Computed values

Compound; Symmetry; Theory; Energy of formation [eV per atom]; measured
GaAlSbAs; #160; r2SCAN+rVV10; -0.30; -
Hf9Si8N16; #157; DFT (r2SCAN); -1.40; -
Ga2Al4O9; #158; hybrid DFT (HSE06); -2.74; -
RuRh2Si4; #98; DFT (r2SCAN); -0.65; -
YZnAsO; P63mc; r2SCAN+rVV10; -1.95; -
MgZn5O6; #31; hybrid DFT (HSE06); -1.72; -
Cr4AlB5; #63; DFT (r2SCAN); -0.36; -
Ba3CrO5; I4/mcm; r2SCAN+U; -2.80; -
Ba9Hg2Te9; #139; r2SCAN+rVV10; -1.87; -
Lu6Y6Ni2CuGa3Ge6; #6; DFT (r2SCAN); -0.77; -
Pt2Si; P-62m; DFT (r2SCAN); -0.65; Pt2Si (I4/mmm): formation enthalpy = -213 kJ/mol, or -0.737 eV/atom (298 K)
CeY2Nb3O12; #15; r2SCANh; -3.47; -